DFT results

| formula | symmetry | system | method | remark | result |
|---|---|---|---|---|---|
| Ti4TaAl5 | P4/mmm | -1.6% biaxial strain in the (001) plane | DFT-PBEsol | - | density of states within about 0.2 eV of the Fermi energy 0.777 states/eV per atom; strain energy Es 5.390 meV atom⁻¹; mean in-plane stress σ∥ (positive = tensile) -3.499 GPa |
| Hf2Co2Cu | P4/mbm, #127 | - | DFT (r2SCAN) | - | density of states within about 0.2 eV of the Fermi energy 0.932 states/eV per atom |
| hcp Mg | P63/mmc | +1% biaxial strain in the (0001) plane | DFT (LDA) | doubtful | density of states within about 0.2 eV of the Fermi energy 0.377 states/eV per atom |
| Cr8Al | I4/mmm | - | WC | - | density of states within about 0.2 eV of the Fermi energy 0.715 states/eV per atom |
| D022 NbAl3 | I4/mmm, #139 | applied [100]–[001] shear of +2.25% | DFT (LDA) | - | density of states within about 0.2 eV of the Fermi energy 0.160 states/eV per atom; average vF 2.934 10⁵ m/s; strain energy Es 2.722 meV atom⁻¹; tangential stress 2.537 GPa |
| Cs2HgF6 | Fm-3m | - | DFT (r2SCAN) | - | density of states within about 0.2 eV of the Fermi energy 1.110 states/eV per atom |
| LaPt2Zn3 | P6/mmm, #191 | - | rMS-RPBEl | doubtful | density of states within about 0.2 eV of the Fermi energy 0.411 states/eV per atom |
| In2AlBSb4 | Amm2, #38 | - | DFT (r2SCAN) | - | density of states within about 0.2 eV of the Fermi energy 0.044 states/eV per atom |
| Ta3W3Cr2 | Immm, #71 | in the unit cell of Ta3W3Mo2 | DFT (r2SCAN) | - | density of states within about 0.2 eV of the Fermi energy 0.603 states/eV per atom |
| V2ReS6 | Cm | on the lattice of Ta2ReS6 | HSE06+D3(BJ) | - | density of states within about 0.2 eV of the Fermi energy 0.306 states/eV per atom |
| Ta5Mn4Ni | P4/mmm, #123 | P = 12 GPa | DFT-PBEsol | - | density of states within about 0.2 eV of the Fermi energy 0.552 states/eV per atom |
| Fe2Ir4Pt3 | C2/m, #12 | - | hybrid DFT (HSE06) | not the ground state | density of states within about 0.2 eV of the Fermi energy 0.554 states/eV per atom; spin polarisation of the electronic states near the Fermi level -9.12 %; maximum site-projected spin moment 3.609 Bohr magnetons |
| InAl3N2As2 | Cmm2, #35 | in the unit cell of InGa3N2As2 | hybrid DFT (HSE06) | - | density of states within about 0.2 eV of the Fermi energy 0.100 states/eV per atom |
| Zr3Pd2Cu | Cmmm, #65 | in the unit cell of Zr3Co2Cu | DFT (LDA) | - | density of states within about 0.2 eV of the Fermi energy 1.068 states/eV per atom |
| CrB-type TaB | - | ε_biax = +0.5% in the (001) plane | SOGGA | - | density of states within about 0.2 eV of the Fermi energy 0.209 states/eV per atom; average vF 6.730 10⁵ m/s; strain energy Es 1.056 meV atom⁻¹; mean in-plane stress σ∥ (positive = tensile) 3.187 GPa |
| TaCoIr | Cmcm, #63 | in the unit cell of TaCoNi | WC | - | density of states within about 0.2 eV of the Fermi energy 0.779 states/eV per atom |
| Mo3Co3Ru2 | Pmm2, #25 | - | AM05 | doubtful | density of states within about 0.2 eV of the Fermi energy 1.278 states/eV per atom |
| SrIn | R-3m | started as CuPt type | hybrid DFT (HSE06) | - | density of states within about 0.2 eV of the Fermi energy 0.700 states/eV per atom; average vF 5.675 10⁵ m/s; single-crystal elastic constant C11 32.75 GPa; single-crystal elastic constant C12 15.44 GPa; single-crystal elastic constant C13 13.58 GPa; single-crystal elastic constant C33 66.48 GPa |
| Ti3SbO2 | P-3m1, #164 | P = 12 GPa | LDA+U | - | density of states within about 0.2 eV of the Fermi energy 0.762 states/eV per atom |
| Hf2TiSe6 | R-3, #148 | - | rev-vdW-DF2 | - | density of states within about 0.2 eV of the Fermi energy 0.144 states/eV per atom |
| HgGe2SnS4 | Cmmm, #65 | - | DFT (LDA) | - | density of states within about 0.2 eV of the Fermi energy 0.172 states/eV per atom |
| Mg2Y3In | P-3m1 | - | vdW-DF-cx | - | density of states within about 0.2 eV of the Fermi energy 0.939 states/eV per atom |
| LaPtNiIn2 | P4/nmm, #129 | in the unit cell of LaPtPdIn2 | DFT-PBEsol | doubtful | density of states within about 0.2 eV of the Fermi energy 0.723 states/eV per atom |
| SrLaGa8 | C2/m | +1.5% biaxial strain in the (001) plane, other dimensions held | DFT-PBEsol | - | density of states within about 0.2 eV of the Fermi energy 0.328 states/eV per atom; strain energy Es 4.126 meV atom⁻¹; mean in-plane stress σ∥ (positive = tensile) 2.065 GPa |
| Ni2W2Si3Ge | P4mm | - | hybrid DFT (HSE06) | - | density of states within about 0.2 eV of the Fermi energy 0.544 states/eV per atom |
| AgSn2Sb | R-3m, #166 | ε_biax = -0.5% in the (0001) plane | DFT-PBEsol | - | density of states within about 0.2 eV of the Fermi energy 0.427 states/eV per atom; average vF 9.534 10⁵ m/s; strain energy Es 0.144 meV atom⁻¹; mean in-plane stress σ∥ (positive = tensile) -0.162 GPa |
| PuRh3 | Pm-3m | +2% biaxial strain in the (110) plane | MS-B86bl | - | density of states within about 0.2 eV of the Fermi energy 4.408 states/eV per atom; average vF 0.972 10⁵ m/s; strain energy Es 13.24 meV atom⁻¹; mean in-plane stress σ∥ (positive = tensile) 6.735 GPa |
| Co3Ni7 | Amm2, #38 | -1% uniaxial strain parallel to [100] | DFT (r2SCAN) | - | density of states within about 0.2 eV of the Fermi energy 0.934 states/eV per atom; spin polarisation of the electronic states near the Fermi level -70.11 %; maximum site-projected spin moment 1.938 Bohr magnetons |
| TiNb6In | Amm2 | - | DFT-PBEsol | - | density of states within about 0.2 eV of the Fermi energy 0.926 states/eV per atom |
| MoB | I41/amd | at 2 GPa | DFT (r2SCAN) | - | density of states within about 0.2 eV of the Fermi energy 0.309 states/eV per atom |
| ScHfGa4 | F-43m, #216 | in the unit cell of ScHfAl4 | hybrid DFT (HSE06) | - | density of states within about 0.2 eV of the Fermi energy 0.292 states/eV per atom |
| La2Ni2Au | Cmmm, #65 | ε_biax = -2.4% in the (001) plane | DFT-PBEsol | - | density of states within about 0.2 eV of the Fermi energy 0.760 states/eV per atom; strain energy Es 9.558 meV atom⁻¹; mean in-plane stress σ∥ (positive = tensile) -3.189 GPa |